{"formula": "α-cristobalite SiO2(101) with 4.9 single silanols per nm²", "case": "reaction Ge-O-H* + SiH3(NiPr2) → Ge-O-SiH3* + HNiPr2 (next cycle's ligand exchange; following O-H* + GeCl4 → O-GeCl3* + HCl and then O-GeCl3* + H2O → O-GeCl2(OH)* + HCl and then O-GeCl2(OH)* + H2O → O-GeCl(OH)2* + HCl and then O-GeCl(OH)2* + H2O → O-Ge(OH)3* + HCl; the grafted Ge is bonded to one O of the surface), 1.63 nm² cell", "xc": "RPBE//r2SCAN+rVV10", "remark": "r2SCAN+rVV10 missed its lab check on barriers; a higher saddle may lie on the way; the saddle covers only a later part of the step; the saddle covers only part of the step", "activation barrier for the reverse reaction, starting from the adsorbed products [eV]": 0.87}
{"formula": "amorphous Si3N4 with 4.3 F and 4.3 NH per nm²", "case": "etch step (*N)2(*NH)SiF + HF(g) → (*N)(*NH)SiF2 + *NH (HF breaking the Si-N back bond (to *N)), at the Si that starts bonded to F at 1.59, N at 1.69, N at 1.80 and N at 1.84 Å, whose 1.80 Å bond breaks, 1.16 nm² cell", "xc": "RPBE//r2SCAN+rVV10", "remark": "r2SCAN+rVV10 missed its lab check on barriers; a ligand bridges two atoms, which the equation doesn't show; its edge-sharing tetrahedra may be unusually reactive; one patch of a glass that a learned potential made; one site of one small amorphous model; the surface is metastable, as it has a lower form", "reverse activation barrier [eV]": 0.82}
{"formula": "a Ge dangling bond (backed by two Si and one Ge) near the interface of SiO2 on relaxed Si0.5Ge0.5(001)", "case": "0.5 Å into the Si0.5Ge0.5 from interface 2, total charge 0, reaction: Ge• + NH3 → Ge-NH2 + H", "xc": "r2SCAN", "remark": "one path at one site in one model; the bonds that change differ from those named; the released atom ends up bonded, not free; not checked against measurements", "reverse energy barrier [eV]": 0.40}
{"formula": "hydroxylated wurtzite ZnO(0001), OH_br density = 5.6 nm⁻² (br = bridging)", "case": "reaction O-GaEt2* + H2O → O-GaEt(OH)* + C2H6 (co-reactant's ligand exchange; following O-H* + GaEt3 → O-GaEt2* + C2H6; the grafted Ga is bonded to one O and one OH of the surface), 1.08 nm² cell", "xc": "r2SCAN+rVV10", "remark": "this method missed its lab check on barriers; a higher saddle may lie on the way; the barrier may be largely the molecule's release from another site; the polar slab has an unscreened field; the saddle covers only a later part of the step; the saddle covers only part of the step", "Ea,rev (from adsorbed products) [eV]": 1.47}
{"formula": "Si DB with Si_2O backbonding near the Al2O3/Si(001) interface", "case": "0.6 Å into the Si from interface 1, the upper (001) face of Si against Al2O3, total charge 0, reaction: Si• + H2S → Si-SH + H", "xc": "HSE06", "remark": "one path at one site in one model; the bonds that change differ from those named; the released atom ends up bonded, not free; only one step of a longer route, starting from an intermediate; not checked against measurements", "reverse energy barrier [eV]": 0.24}
{"formula": "Ge DB with Ge_2O backbonding near the Al2O3/Ge(001) interface", "case": "0.9 Å into the Ge from interface 1, the upper (001) face of Ge against Al2O3, total charge -1, reaction: Ge-H + H in a bond of the channel → bare Ge + H2", "xc": "r2SCAN", "remark": "one path at one site in one model; not checked against measurements", "reverse energy barrier [eV]": 1.65}
{"formula": "oxygen vacancy near the Al2O3/Al0.25Ga0.75N(0001) interface", "case": "1.7 Å into the amorphous Al2O3 from interface 2, the N face, (000-1), of Al0.25Ga0.75N against Al2O3, total charge +1, reaction: H in the O vacancy → the vacancy + H on a nearby anion", "xc": "HISS", "remark": "one path at one site in one model; a higher saddle may be missing; the products have a lower arrangement; not checked against measurements", "reverse energy barrier [eV]": 0.58}
{"formula": "hydroxylated bixbyite In2O3(111), with 3.4 bridging OH per nm²", "case": "reaction OH* + MeSO3H → O3SMe* + H2O (surface group's replacement), 1.78 nm² cell", "xc": "ωB97M-V//r2SCAN+rVV10", "remark": "not checked against measurements; a barrierless path may exist; a higher saddle may lie on the way; a lower path may exist; the product isn't quite the equation's; the saddle covers only a later part of the step; the saddle covers only part of the step", "Ea,rev (from adsorbed products) [eV]": 0.36}
{"formula": "a-ZrO2/a-Al2O3 interface with a nearby oxygen vacancy", "case": "0.6 Å into the amorphous ZrO2 from interface 1, total charge +2, reaction: H in the O vacancy + H on a nearby anion → the vacancy + H2", "xc": "r2SCAN", "remark": "one path at one site in one model; the products have a lower arrangement; not checked against measurements", "reverse energy barrier [eV]": 1.19}
{"formula": "twofold-coordinated N with a dangling bond (bonded to two Si) near the Si4O5N2/Si(001) interface", "case": "3.7 Å into the amorphous Si4O5N2 from interface 2, total charge +1, reaction: N-H → bare N + H on a nearby anion", "xc": "r2SCAN", "remark": "one path at one site in one model; the products have a lower arrangement; a carrier stays in the bands, so the reacting atoms have another charge; not checked against measurements", "reverse energy barrier [eV]": 0.37, "total-energy change from initial to final state [eV]": 2.59}
{"formula": "bare zinc-blende ZnS(110)", "case": "etch step *Zn + *SH + HCl(g) → *Zn-Cl + H2S(g) (HCl turning SH into H2S; once the site has reacted with 1 HCl), 1.22 nm² cell", "xc": "ωB97M-V//r2SCAN+rVV10", "remark": "not checked against measurements; a barrierless path may exist; the product is barely a minimum", "reverse activation barrier relative to the adsorbed products [eV]": 0.10}
{"formula": "bare Re(0001)", "case": "reaction WF6 → WF5* + F* (dissociative adsorption), 1.05 nm² cell", "xc": "RPBE//r2SCAN+rVV10", "remark": "r2SCAN+rVV10 missed its lab check on barriers; a barrierless path may exist; a higher saddle may lie on the way; the saddle covers only a later part of the step; the saddle covers only part of the step", "barrier for the reverse reaction [eV]": 0.46}
{"formula": "unsaturated bond on a Si atom bonded to three O atoms, close to the interface of SiO2 on Si(110)", "case": "4.3 Å into the amorphous SiO2 from interface 2, total charge 0, reaction: Si-H + HF → Si-F + H2", "xc": "r2SCAN", "remark": "one path at one site in one model; not checked against measurements", "reverse energy barrier [eV]": 2.59}
{"formula": "(100) silicon with a 2×1 dimer reconstruction and every dimer atom singly H-terminated", "case": "etch step (*Si)2(*SiH)SiBr + Br2(g) → (*Si)2SiBr2 + *SiHBr (Br2 breaking the Si-Si dimer bond), 1.18 nm² cell", "xc": "HSE06-D3(BJ)//r2SCAN+rVV10 with a ωB97M-V cluster correction", "remark": "r2SCAN+rVV10 missed its lab check on barriers; a lower path may exist; for an etchant aimed at that atom, though a free one may go elsewhere; the molecule's second half may instead land elsewhere or escape", "reverse activation barrier [eV]": 3.11}
{"formula": "H-covered 2×2 AlN(0001) with adsorbed N adatoms", "case": "reaction Mg(C5H5)2(g) + H* → MgC5H5* + C5H6(g) (exchange with a surface group; the molecule's C atom bonds to the surface group's H atom, and the rest of the molecule stays on the surface) at a surface N adatom, 1.00 nm² cell", "xc": "ωB97M-V//r2SCAN+rVV10", "remark": "not checked against measurements; a higher saddle may lie on the way; the saddle covers only a later part of the step; the saddle covers only part of the step", "Ea,rev (from adsorbed products) [eV]": 0.78}
{"formula": "fluorinated β-Ga2O3(010) with 2.9 terminal F and 8.7 μ-F per nm²", "case": "etch step *GaF3 + *O + HF(g) + H2O(g) → *GaF3-F + *O-H + H2O(g) (HF splitting its H-F bond over GaF3 and O, with H2O as the proton's relay), 1.37 nm² cell", "xc": "rev-vdW-DF2//r2SCAN+rVV10", "remark": "not checked against measurements; a barrierless path may exist; a higher saddle may lie on the way; the product is barely a minimum; the saddle covers only a later part of the step; the saddle covers only part of the step; the surface is metastable, as it has a lower form", "Ea,rev (from adsorbed products) [eV]": 0.01}
{"formula": "bare m-HfO2(-111) surface", "case": "etch step Cl2(g) → Cl (on 1 Hf and 1 O) + Cl (on 1 Hf), with the surface's Hf-O parted (Cl2 breaking its Cl-Cl bond), 1.31 nm² cell", "xc": "r2SCAN+rVV10", "remark": "not checked against measurements; a higher saddle may lie on the way; the saddle covers only a later part of the step; the saddle covers only part of the step", "reverse activation barrier, Ea,rev [eV]": 0.43}
{"formula": "bare Pt(111) surface", "case": "reaction RuCp2 → Ru(C5H5)* + C5H5* (dissociative adsorption), 1.07 nm² cell", "xc": "r2SCAN+rVV10", "remark": "this method missed its lab check on barriers; a higher saddle may lie on the way; its electronic state is in doubt; the saddle covers only a later part of the step; the saddle covers only part of the step", "barrier for the reverse reaction [eV]": 0.96}
{"formula": "hydroxylated (0001) surface of α-Al2O3 with a bridging OH density of 15.3 nm⁻²", "case": "reaction O-H* + MnCp2 → O-Mn(C5H5)* + CpH (first ligand exchange), 1.37 nm² cell", "xc": "HSE06-D3(BJ)//r2SCAN+rVV10", "remark": "r2SCAN+rVV10 missed its lab check on barriers; a higher saddle may lie on the way; a spin crossing wasn't calculated; the saddle covers only a later part of the step; the saddle covers only part of the step", "Ea,rev (from adsorbed products) [eV]": 0.17}
{"formula": "pristine GaAs(110)", "case": "etch step *AsH2 + *AsH → *As + AsH3(g) (AsH3 forming from AsH2 and a neighbouring AsH; once the site has reacted with 3 HBr), 1.35 nm² cell", "xc": "rev-vdW-DF2//r2SCAN+rVV10", "remark": "not checked against measurements; the initial surface may have a lower form; the product's form varies between like surfaces", "Ea,rev (from adsorbed products) [eV]": 0.17}
{"formula": "a-La2O3/a-HfO2 interface with a nearby oxygen vacancy", "case": "0.5 Å into the amorphous La2O3 from interface 1, total charge 0, reaction: the O vacancy + H2 → 2 H on its cations", "xc": "HSE06", "remark": "one path at one site in one model; the H2 is bound to the site; a doubtful saddle; no saddle lies above both ends; not checked against measurements", "reverse energy barrier [eV]": 2.34}
{"formula": "threefold-coordinated Ga atom with one dangling bond and three N neighbours, near the interface between SiO2 and the polar faces of GaN", "case": "0.7 Å into the GaN from interface 1, the Ga face, (0001), of GaN against SiO2, total charge 0, reaction: among the atoms of Ga-H + HF, a step that breaks Ga-H and F-H and forms Ga-F, Ga-H and H-H", "xc": "r2SCAN+rVV10", "remark": "one path at one site in one model; a more direct path may be much lower; an end point may not be fully relaxed; the path dips below its end; not checked against measurements", "reverse energy barrier [eV]": 0.10}
{"formula": "bare Ge(100), with buckled dimers (p(2×2))", "case": "reaction MoO2Cl2 → MoO2Cl* + Cl* (dissociative adsorption), 1.28 nm² cell", "xc": "rev-vdW-DF2//r2SCAN+rVV10", "remark": "r2SCAN+rVV10 missed its lab check on barriers; its electronic state is in doubt", "barrier for the reverse reaction [eV]": 0.49}
{"formula": "MgO(111) hydroxylated with 13.1 bridging OH nm⁻²", "case": "etch step *Mg + *OH + HCl(g) + H2O(g) → *Mg-Cl + H2O(g) + H2O(g) (HCl turning OH into H2O, with H2O as the proton's relay), 0.91 nm² cell", "xc": "rev-vdW-DF2//r2SCAN+rVV10", "remark": "not checked against measurements; a higher saddle may lie on the way; a lower path may exist; the saddle covers only a later part of the step; the saddle covers only part of the step; the saddle may be that of another motion", "reverse barrier from an intermediate [eV]": 0.28}